Calculated properties

With PBEsol, we obtain for C13H11Br2N2Sb [Cm] (+1.6% biaxial strain in (001), no Poisson relaxation) (remark: doubtful) a mean electron effective mass of 3.62 electron masses.

With PBEsol, we obtain for Ni9AuSn2 [P4/mmm] a density of 10.82 g/cm³, a mean distance to the nearest neighbour of 2.583 Å, a lattice constant a of 3.669 Å, a lattice constant c of 10.97 Å and a mean distance from the Au site to its 12 nearest neighbours of 2.583 Å.

With PBEsol, we obtain for BaPdCuGa [R3m] a formation energy of -0.44 eV per atom.

Calculations on ordered WPtS3Te0.5Se0.5 [Cm] with PBEsol yield a density of states within about 0.4 eV of the Fermi level of 0.355 states/eV per atom.

Calculations on Hf5TaSiC3 [P3m1] with r2SCAN yield a formation energy of -0.61 eV per atom.

In the lab, Y3NiAl3Ge2 (P-62m) shows a = 6.948, c = 4.157 Å (ordered Fe2P-type variant). Calculations on Y3NiAl3Ge2 [P-62m] with PBEsol yield a lattice constant a of 6.879 Å, a lattice constant c of 4.129 Å, a density of 5.413 g/cm³ and a mean distance to the nearest neighbour of 2.685 Å.

With HSE06, we obtain for β-Y2NCl3 [C2/m] a computed smallest direct gap of 3.774 eV.

Calculations on cubic BaZrO3 [Pm-3m] (-3% biaxial strain in (110), no Poisson relaxation) with vdW-DF-C09 yield a hole mass (harmonic mean over directions) of 1.162 m_e, an energy relative to the unstrained cell of 35.16 meV/atom and a mean in-plane stress, positive in tension of -13.79 GPa.